Calculated properties

| compound | symmetry | system | theory | remark | result |
|---|---|---|---|---|---|
| initially bare 4H-SiC(11$\bar{2}$0) slab + 14.9 H nm⁻² | - | reaction 1/2 H2(g) → H(surface), 1.07 nm² cell | rev-vdW-DF2//r²SCAN+rVV10 | r2SCAN+rVV10 missed its lab check on metals | cumulative average reaction energy up to this coverage, starting from zero -1.21 eV; average reaction energy from 11.2 per nm² to this coverage -1.22 eV |
| rutile GeO$_2$ | P4$_2$/mnm, No. 136 | (V$_{\mathrm{O}}$ + As$_{\mathrm{Ge}}$) complex, charge 0, spin 1/2, about Cs symmetry, nucleus: As with 5 O at 1.90 to 2.00 Å, part of the defect, 2.79 Å from the atom with the most spin | r²SCAN on HSE06 geometries | this charge is never the stable one | arsenic-75 quadrupolar coupling constant C$_Q$ -107 MHz; N↑ − N↓ in the atom's Voronoi cell 0.082 electrons |
| adsorbate-free buckled-dimer Si(100)-p(2×2) surface | - | one impact of a neutral 75 eV Ar atom, incident along the normal, aimed at a point 0.1 Å from the middle of the widest gap between the top atoms, on a line that passes 2.00 Å from Si 1.4 Å below the top and 0.10 Å from Si 2.7 Å below the top, slab at 0 K, at the moment of the greatest force on the projectile | r²SCAN molecular dynamics | one trajectory, not a mean | force acting on the projectile 113.8 eV/Å; distance r from the incident particle to the nearest Si atom 1.27 Å; projectile kinetic energy E$_k$ 19.15 eV |
| intermediate of the ScF$_2$(H$_2$O)-NHSc(OH)$_2$(H$_2$O) + HCl reaction (ScN cluster model, Sc–N cleavage, in water) | - | 3 further explicit waters, etchant at 1 mol/L, its parts already together, a path on which the metal first binds the new group; at this point: with the bond whole and a new group other than water on the metal | ωB97M-V/SMD//B3LYP-D4 | - | Wiberg bond index of the Sc–N bond to the leaving group 0.48; IAO-derived charge of the scandium center 1.31 e; IAO charge on the leaving N -1.00 e; Wiberg bond order (WBO) of the new scandium–chlorine bond 0.60 |
| clean Ge(001) 2×1 | - | reaction AsH3(g) → AsH2* + H* (dissociative adsorption; AsH2 goes to the Ge atom and H to the P atom) at the two atoms of one dimer (bare Ge and bare P), 2.56 nm² cell | rev-vdW-DF2//r²SCAN+rVV10 | r2SCAN+rVV10 missed its lab check on barriers; the adsorbed state is at another site | E$_a$ from the adsorbed state 0.79 eV |
| rhombohedral LaAlO$_3$ | - | (V$_{\mathrm{O}}$ + Mg$_{\mathrm{Al}}$) complex, in its lowest form at each charge | r2SCAN | rough, as the host's stress is far from linear; not checked against measurements | relaxation volume in charge state 0 4.5 Å3 |
| interstitial H near the interface of amorphous SiO2 on monolayer MoS2 | - | 0.4 Å into the monolayer MoS2 from interface 1, bonded to 1 O at charge +1, bonded to 1 S at charge -1, Fermi level at the VBM of monolayer MoS2, against H2 molecules | HSE06+D3(BJ) | one site in one model; not checked against measurements | defect formation energy E$_f$ for q = 0 1.49 eV; defect formation energy E$_f$ for q = -1 3.29 eV |
| cubic Cu | Fm$\bar{3}$m, No. 225 | kink in the close-packed A ledge with a square microfacet on the (111) surface plane, unreconstructed, from the vicinal (659) surface with kinks 8.8 Å apart and terraces 8.3 Å wide | r²SCAN+rVV10 on rescaled PBEsol geometries | this method missed its lab check | average distance between independent, thermally generated kinks as estimated at 25 °C 33 nm |
| water attack on cluster-modeled ZnTe (Zn(OH)(H$_2$O)$_2$-TeH) with Zn-Te bond rupture in aqueous solution | - | 3 further explicit waters, in pure water, hydrolysis | ωB97M-V/C-PCM//B3LYP-D4 | this method missed its lab check; the vibrations don't confirm a saddle; includes the metal's uptake of water; the metal may hold too few waters | Gibbs free energy of activation for Zn–Te bond cleavage at 25 °C relative to the separated reactants 37.9 kJ mol⁻¹ |
| HfO2 | Pca21 | Zr on Hf's site next to interstitial H, charge -1, C1 symmetry | PBEsol at r²SCAN's lattice | - | minimum H-Hf bond distance at the defect site 1.972 Å |
| the reaction SiH4* → SiH3* + H* on Si-terminated NiSi2(111) precovered with 9.5 Cl per nm² | - | 1.15 nm² cell | RPBE//rev-vdW-DF2 | the surface itself rearranges; the layer rearranges into a higher form than its reference, and a lower one may exist | forward activation barrier from the adsorbed reactant 2.41 eV; activation barrier for the back reaction starting from separately adsorbed products 1.00 eV; apparent activation barrier, referenced to the gas-phase reactant 2.50 eV; E$_{TS}$(covered) − E$_{TS}$(clean), both relative to the gas phase 1.45 eV |
| AlN | - | (V$_{\mathrm{N}}$ + Be$_{\mathrm{Al}}$) complex, in its lowest form at each charge | r2SCAN | not checked against measurements | lowest principal elastic dipole moment at charge 0 (positive sign: defect expands the lattice) -9.1 eV; P$_2$ (q = 0), elastic dipole tensor eigenvalue with P$_1$ ≤ P$_2$ ≤ P$_3$ (positive for expansion) -9.0 eV; largest principal value of the elastic dipole tensor in charge state 0 (positive for lattice expansion) -0.7 eV |
| amorphous SiO$_2$ with 1.4 free OH groups per nm² | - | one impact of a neutral 25 eV Ar atom, incident along the normal, aimed at a point 0.1 Å from the highest Si atom, on a line that passes 1.28 Å from O at the top and 1.96 Å from H 0.1 Å above the top, slab at 0 K, depths below the host's highest atom, negative above it | r²SCAN molecular dynamics | the total energy wasn't well conserved; one trajectory, not a mean; a learned potential made the glass | potential energy change ΔV at 502 fs along the trajectory 4.80 eV |
| Tl-doped SiGe (F-43m, 3.7×10²⁰ cm⁻³, 1.56% of Si sites substituted) | - | ordered alloy, periodic array of neutral dopants, at the undoped r2SCAN lattice, no spin-orbit coupling | TASK on r²SCAN geometries | not checked against measurements | shift of the valence band maximum on doping, referenced to the host atomic cores 0.159 eV; retained spectral weight at the valence band maximum (VBM) 81 %; fraction of the valence band edge state on thallium 5.7 %; change in CBM energy due to doping, with the host atom cores as reference 0.026 eV; spectral weight P$_{Km}$(k) of the conduction band edge state 98 %; Tl character of the CBM 0.5 % |
| zinc-blende GaAs | F-43m | O on As's site next to a vacancy of As, net spin 1 μB at charge -1 and 0 μB at charge -2, in a metastable form at charge -1 | HSE06 | one charge is never the lowest (negative U); the same atoms are lower as another defect; one vibration describes it poorly; from an extrapolated curve; such barriers missed their lab check, and real ones can be far lower | classical hole trapping barrier from configuration-coordinate potential energy curves, defect charge -2 before capture 2.36 eV |
| substitutional Si on the Co sublattice at the B20 CoSi(001)/Ti(0001) coincidence interface | - | substituting on the most open Co site, one antisite atom per 1.15 nm², matched at 6:15 surface cells, rotated by 0°, Ti strained by 3.4% and -0.5% | r2SCAN | not checked against measurements; an idealized interface, with no sites tried inside the Ti; the partner has distorted; r2SCAN probably overstates its magnetism; a lower, rearranged form isn't counted; may not be fully relaxed; the host has moments that may be an artifact; the interface was relaxed in a higher electronic state | E$_{seg}$ relative to a substitutional site in bulk CoSi (negative if bound) -1.50 eV |
| monoclinic ZrO$_2$ | P2$_1$/c, No. 14 | (Sc$_{\mathrm{Zr}}$ + Cl$_{\mathrm{O}}$) complex, charge -1, spin 1/2, on the O site with 3 Zr at a mean 2.09 Å, about C1 symmetry, nucleus: Zr with 7 O at 2.07 to 2.28 Å, 3.14 Å from the atom with the most spin | HSE06 | hardly checked against measurements for such a metal; much of the isotropic part may be the PAW potential's error; the isotropic part is numerically unsure by about 3 MHz; the orbital term is left out, and may be large; the isotropic part lacks core polarization | A(⁹¹Zr) principal value (smallest in magnitude) 19.6 MHz; A(⁹¹Zr) principal value (middle in magnitude) 36.7 MHz; ⁹¹Zr principal hyperfine coupling constant of largest magnitude 43.6 MHz |
| adsorption structure of OH on bare, non-hydroxylated α-Al$_2$O$_3$(1$\bar{1}$02) | - | coverage 0.82 per nm², intact | r²SCAN+rVV10 | not checked against measurements; the gap nearly closes, so it's sensitive to the cell and method | adsorption energy (negative if bound) -1.64 eV |
| bond scission of adsorbed CH$_3$CO that gives CH$_3$C* and O* on rhodium (100) | - | - | harmonic transition-state theory on RPBE//rev-vdW-DF2 | - | log10(k$_f$/s⁻¹) at 200 °C 3.2; log10(k$_f$/s⁻¹) at 300 °C 4.9; log10(k$_f$/s⁻¹) at 400 °C 6.1; log10(k$_{rev}$/s⁻¹) at 300 °C, per site at unit coverages 3.5 |
| zinc-blende ZnS | F-43m | As migration by the interstitial mechanism, path: the lowest for long-range travel, charge -1 | r2SCAN | a rival form or path lies close; not checked against measurements | migration barrier at a hydrostatic volumetric strain of -1.5% 0.551 eV; migration barrier at a hydrostatic volumetric strain of +1.5% 0.600 eV; E$_m$ at -2% biaxial (001) in-plane strain, most favourable orientation 0.479 eV; E$_m$ at +2% biaxial (001) in-plane strain, most favourable orientation 0.480 eV; E$_m$ under [110] uniaxial stress at -1% strain (most favourable orientation) 0.527 eV; E$_m$ under [110] uniaxial stress at +1% strain (most favourable orientation) 0.552 eV |
| MgO | - | Ge$_{\mathrm{Mg}}$, net spin 1 μB at charge +1 and 0 μB at charge 0 | HSE06 | one charge is never the lowest (negative U) | donor level (0/+) above E$_v$ 3.67 eV; donor level (0/+) below E$_c$ 2.87 eV |
| single Co atom adsorbed on the Ag(111) surface at a biaxial tensile strain of 3% | - | - | PBEsol | not checked against measurements | adatom migration barrier for hopping in the most favorable direction 0.060 eV |
| cubic NiAl | Pm$\bar{3}$m, No. 221 | vacancy-mediated Cr diffusion, on Ni's site, paired with a vacancy of Ni | r2SCAN | not checked against measurements; an upper bound; activation energies built on it missed their lab check | barrier to long-range 3D migration 2.89 eV; energy of the highest solute–vacancy exchange transition state above the lowest-energy solute–vacancy pair 2.28 eV |
| reaction Al(N(CH3)2)3* → Al(N(CH3)2)2* + N(CH3)2* on Al/Cu-terminated η2-CuAl(001) (axes b < c < a) | - | - | harmonic transition-state theory on rev-vdW-DF2 | this method missed its lab check on barriers | log10(k$_f$/s⁻¹) at 200 °C 4.0; log10(k$_f$/s⁻¹) at 300 °C 5.6; log10(k$_f$/s⁻¹) at 400 °C 6.8; log10(k$_{rev}$/s⁻¹) at 300 °C, per site at unit coverages 4.0; reactive sticking coefficient at 300 °C (log10) 0.0 |
| amorphous InGaZnO4 (cooled at 270 K/ps) | - | Zn atom (bonded to 4 O; to 5 O without the defect; 1.73 Å from the defect) at an O vacancy with one H 4.0 Å away (charge -1; as H on metal; the missing O was bonded to 2 In and 1 Ga; the metals nearest to the vacant site are Zn at 1.7 Å, In at 2.0 Å, In at 2.5 Å, Zn at 3.0 Å and Ga at 3.5 Å) | LAK on r²SCAN geometries | such values missed their lab check; a learned potential made the glass; it may ionize in a larger cell; metals trap two of the electrons, and in HSE06 such forms are almost never as stable as charge +1 | ⁶⁷Zn quadrupole coupling C_Q (eQV_zz/h) -20.7 MHz |
| interstitial F in amorphous In-Ga-Zn oxide (In:Ga:Zn = 1:1:2) | - | at a site where it rests at charge -1 as a fluoride ion, with F bonded to Ga at 1.91 Å, In at 2.22 Å, Fermi level at the conduction band minimum, against ½F2 | HSE06 (relaxed in HSE06) | a learned potential made the glass; not checked against measurements; one site in one model; includes a lasting rearrangement of the glass | E^f (q = -1) -3.27 eV |
| amorphous In-Ga mixed oxide with a molar In-to-Ga ratio of 1:5 | - | Ga atom (bonded to 5 O; 3.37 Å from the defect) at an O vacancy (charge 0; the missing O was bonded to 3 Ga; nearest metals Ga at 1.5 Å, Ga at 1.5 Å, Ga at 3.4 Å, Ga at 3.7 Å and Ga at 3.7 Å) | r2SCAN | not checked against measurements; a learned potential made the glass; includes a lasting rearrangement of the glass; with the core hole its sign may differ | Ga 1s binding energy shift without final-state effects, relative to the Ga average in the defect-free film 0.06 eV; defect-induced initial-state shift in the Ga 1s binding energy of the same atom -0.15 eV |
| reaction H2* + Cl* → HCl* + H* on Ni-terminated δ-Ni2Si(100) (axes b < a < c) precovered with 5.7 Cl per nm² | - | 1.05 nm² cell | harmonic transition-state theory on optB88-vdW//rev-vdW-DF2 | the same calculation in rev-vdW-DF2 missed its lab check on clean surfaces' barriers | log10 k$_{fwd}$ (s⁻¹ per site, unit coverages) at 200 °C 2.2; log10 k$_{fwd}$ (s⁻¹ per site, unit coverages) at 300 °C 4.0; log10 k$_{fwd}$ (s⁻¹ per site, unit coverages) at 400 °C 5.3 |
| pristine aluminum (111) substrate | - | surface Al atom (bonded to 6 Al, and to C of the adsorbate; 0.6 Å above the adsorbate-free surface's top heavy atom; one of 2 alike) beside the adsorbed product of the step AlMe2* → AlMe* + Me* (earlier: AlMe3 monomer dissociates at its bond to Me), coverage 0.91 per nm² | RPBE ΔSCF on r²SCAN+rVV10 geometries | its lab check passed, but had no case like this; the product may have lower forms | Al 2p3/2 binding energy (referenced to the Fermi level, calibrated to one measured line) 72.65 eV; Al 2p3/2 relative binding energy (substrate line set to zero) 0.01 eV |
| amorphous In-Ga-Zn oxide (In:Ga:Zn = 2:1:3) | - | O atom (neighbours Zn at 1.90 Å (which has 2 O), Zn at 1.96 Å (4 O), Zn at 2.03 Å (5 O), Zn at 2.08 Å (4 O); 2.83 Å from the defect) at an O vacancy (charge 0; the missing O was bonded to 1 In and 2 Zn; nearest metals Zn at 1.2 Å, In at 1.8 Å, Zn at 2.5 Å, Zn at 3.3 Å and Zn at 3.3 Å), 1 eV broadening, energy scale calibrated to ZnO's measured peak | r²SCAN with a full core hole | such values missed their lab check; a learned potential made the glass | oxygen K-edge XAS onset (0.25 Mb cross-section threshold) 532.03 eV; absorption-weighted mean photon energy ⟨E⟩ at the O K edge from 528 to 548 eV 538.38 eV; 1st peak energy in O K-XANES (of 2 peaks) 534.8 eV; O K-edge photoabsorption peak location (no. 2 of 2) 536.6 eV |
| β-Si$_3$N$_4$(0001) substrate with reactive-site densities of 6.0 NH$_2$/nm² and 6.0 NH/nm² | - | reaction Ni(CO)4 → Ni(CO)3* + CO (neutral ligand's displacement), 1.50 nm² cell | RPBE//r²SCAN+rVV10 | not checked against measurements | binding energy before reaction (negative if bound) 0.23 eV; overall reaction energy, from separated reactants to separated products 1.08 eV; E$_{rxn}$ at the most stable site found (separated products vs. separated reactants) 0.80 eV; reaction energy to the adsorbed product state, referenced to the separated reactants, before desorption 1.14 eV; desorption energy of the gas-phase product -0.06 eV |
| AlN:Bi (P63mc, [Bi] = 1.3×10²¹ cm⁻³, 2.78% of N sites) | - | periodic array of neutral dopants, at the undoped r2SCAN lattice, no spin-orbit coupling | HSE06 on r²SCAN geometries | not checked against measurements | calculated second in-gap impurity band from the bottom, centroid E − E$_{VBM}$ 2.36 eV; calculated bottom of impurity band 2 in the band gap, counted from lowest, above the valence-band edge 2.19 eV; calculated top of the second-lowest impurity band in the gap above the valence band edge 2.50 eV; occupation fraction of the 2nd-lowest gap-state impurity band 100 %; share on Bi of the second-lowest impurity band in the gap 45 %; share on Bi's neighbours of the second-lowest impurity band in the gap 15 % |